First-principles data

r²SCAN+rVV10 predicts that Ag3PSe4 (Pmn21, No. 31) has a ΔHf of -0.1 eV atom⁻¹.
r²SCAN+U predicts that lanthanum vanadium trioxide (I4/mcm, No. 140) has a ΔHf of -3.3 eV atom⁻¹.
r2SCAN predicts that hexagonal close-packed germanium has a ΔHf of 0.6 eV atom⁻¹.
r²SCAN+U predicts that Mg2Ni3O8 (P2/m) has a ΔHf of -1.4 eV atom⁻¹.
r²SCAN+U predicts that As6Mg4Mn5O24 (Pc, No. 7) has a ΔHf of -2.0 eV atom⁻¹.
r2SCAN gives GdLiSe2 (R-3m, No. 166) a ΔHf of -1.9 eV atom⁻¹.
r2SCAN predicts that F7Fe2K (I4/mmm, No. 139) has a ΔHf of -2.7 eV atom⁻¹.
r²SCAN+rVV10 gives AgKSe (Pnma, No. 62) a ΔHf of -0.8 eV atom⁻¹.
r2SCAN predicts that BaF5La (P4/mmm, No. 123) has a ΔHf of -4.4 eV atom⁻¹.
r²SCAN+rVV10 predicts that RbLiSiP2 (P4222) has a ΔHf of -0.7 eV atom⁻¹.
r²SCAN+U predicts that K13Fe4O17 (P-1) has a ΔHf of -1.4 eV atom⁻¹.
HSE06+D3 gives BF5H3P (R3, No. 146) a ΔHf of -1.9 eV atom⁻¹.
r2SCAN predicts that Li2NNi (P6/mmm, No. 191) has a ΔHf of -0.4 eV atom⁻¹.
r2SCAN gives CsF6HfRb (Cc, No. 9) a ΔHf of -3.7 eV atom⁻¹.
r2SCAN gives Nd2O4 (C2/m, No. 12) a ΔHf of -3.0 eV atom⁻¹.
PBE predicts that CoScTe (F-43m) has a ΔHf of -0.8 eV atom⁻¹.